When Ni3Al4 (C2/m) (-0.5% uniaxial strain along [001]) is calculated with DFT-LDA, the density of states within about 0.2 eV of the Fermi level is 0.480 states/eV per atom.
We ran WC on HfSi3C2Ge2 (No. 156) and found that its density of states within about 0.2 eV of the Fermi level is 0.310 states/eV per atom.
We ran DFT (PBE) on Mn2FeGe (Ama2) (-4.5% uniaxial strain along [001], other dimensions held) and found that its density of states within about 0.2 eV of the Fermi level is 0.752 states/eV per atom, its spin polarisation near the Fermi level is 6.58 %, its largest spin moment on one atom is 1.674 μB and its uniaxial stress, positive in tension is -17.98 GPa.
When H2TaBiS6 (No. 146) is calculated with DFT-LDA, the density of states within about 0.2 eV of the Fermi level is 0.553 states/eV per atom.
We ran DFT (PBEsol) on Mo7Rh3 (No. 156) and found that its density of states within about 0.2 eV of the Fermi level is 1.065 states/eV per atom.
We ran DFT-LDA on InLiO (No. 123) (under biaxial strain of +1.5% in the (001) plane) and found that its density of states within about 0.2 eV of the Fermi level is 0.155 states/eV per atom, its energy relative to the unstrained cell is 3.088 meV/atom and its mean in-plane stress, positive in tension is 2.463 GPa.
We ran DFT (PBEsol) on TaGe (No. 216) and found that its density of states within about 0.2 eV of the Fermi level is 0.815 states/eV per atom and its mean Fermi velocity is 3.849 10⁵ m/s.
We ran DFT-LDA on HfTi2NiSi4 (No. 6) (under biaxial strain of -0.75% in the (100) plane) and found that its density of states within about 0.2 eV of the Fermi level is 0.585 states/eV per atom.
When Cu2MgSiO4 (No. 164) (at p = 9 GPa) is calculated with DFT (PBE) (remark: doubtful), the density of states within about 0.2 eV of the Fermi level is 0.274 states/eV per atom.
We ran PBEsol+D3(BJ) on CdPbS2 (No. 123) (at p = 2 GPa) and found that its density of states within about 0.2 eV of the Fermi level is 0.145 states/eV per atom.
We ran PBE+D3(BJ) on InAgF2Cl2 (No. 99) (at p = 1 GPa) and found that its density of states within about 0.2 eV of the Fermi level is 0.193 states/eV per atom.
We ran DFT-LDA on half-Heusler MgAuSn (F-43m) and found that its density of states within about 0.2 eV of the Fermi level is 0.332 states/eV per atom and its mean Fermi velocity is 10.21 10⁵ m/s.
When V2NbN3 (No. 187) is calculated with DFT (PBE) (remark: doubtful), the density of states within about 0.2 eV of the Fermi level is 0.164 states/eV per atom.
We ran optB88-vdW on SnReS4 (No. 187) (under uniaxial strain of +3% in the [1-100] direction, other dimensions fixed) and found that its density of states within about 0.2 eV of the Fermi level is 0.332 states/eV per atom.
When Nb2TaRu3 (P4/mmm) is calculated with DFT (PBEsol), the density of states within about 0.2 eV of the Fermi level is 1.026 states/eV per atom.
When AlSb (R-3m) is calculated with DFT-LDA, the density of states within about 0.2 eV of the Fermi level is 0.525 states/eV per atom and the mean Fermi velocity is 13.33 10⁵ m/s.
We ran DFT (PBE) on zinc-blende iron mononitride (No. 216) (under biaxial strain of -2.4% in the (001) plane) and found that its density of states within about 0.2 eV of the Fermi level is 0.675 states/eV per atom, its mean Fermi velocity is 3.434 10⁵ m/s, its energy relative to the unstrained cell is 7.548 meV/atom and its mean in-plane stress, positive in tension is -4.833 GPa.
When body-centered cubic molybdenum is calculated with optB88-vdW, the density of states within about 0.2 eV of the Fermi level is 0.650 states/eV per atom, the mean Fermi velocity is 7.720 10⁵ m/s, the shear modulus (Hill average) is 113.2 GPa, the Young's modulus (Hill average) is 296.5 GPa, the elastic constant C11 is 454.0 GPa and the elastic constant C12 is 162.6 GPa. In experiments on it, the shear modulus is 122 GPa (bcc), the Young's modulus is 317 GPa (polycrystal, as-rolled), the C11 is 463.7 GPa (bcc, 298 K) and the C12 is 172 GPa (single crystal, 293 K).
We ran DFT (PBEsol) on AuHg (No. 194) and found that its density of states within about 0.2 eV of the Fermi level is 0.242 states/eV per atom, its mean Fermi velocity is 11.59 10⁵ m/s, its elastic constant C11 is 84.33 GPa, its elastic constant C12 is 85.33 GPa, its elastic constant C13 is 65.22 GPa and its elastic constant C33 is 198.1 GPa.
We ran DFT (PBEsol) on MnFe6Pt (Cmmm) (at 4.5 GPa) and found that its density of states within about 0.2 eV of the Fermi level is 1.089 states/eV per atom, its spin polarisation near the Fermi level is 18.09 % and its largest spin moment on one atom is 2.407 μB.
We ran LAK on AlBP2 (No. 12) (at p = 8 GPa) and found that its density of states within about 0.2 eV of the Fermi level is 0.204 states/eV per atom.
We ran DFT (PBE) on HfNb2VC4 (No. 160) (under biaxial strain of +1% in the (0001) plane) and found that its density of states within about 0.2 eV of the Fermi level is 0.432 states/eV per atom, its energy relative to the unstrained cell is 3.788 meV/atom and its mean in-plane stress, positive in tension is 5.450 GPa.
When rock-salt scandium antimonide is calculated with DFT (PBE), the density of states within about 0.2 eV of the Fermi level is 0.181 states/eV per atom and the mean Fermi velocity is 6.581 10⁵ m/s.
When Co4GaGe3 (No. 146) (under biaxial strain of +2% in the (11-20) plane) is calculated with DFT-LDA, the density of states within about 0.2 eV of the Fermi level is 0.859 states/eV per atom, the spin polarisation near the Fermi level is -26.14 % and the largest spin moment on one atom is 0.188 μB.